First-principles data

Task: estimate the DFT-r2SCAN result for Ni solute at the Σ17 (530)[001] symmetrical tilt GB in bcc Mo (energetically preferred site, 0.87 nm² of boundary area per solute atom).
Answer: distance from the Ni solute to the nearest Mo atom 2.43 Å, atoms-in-molecules (AIM) charge of the Ni solute atom -0.64 e and Ni solute Voronoi volume 15.2 Å^3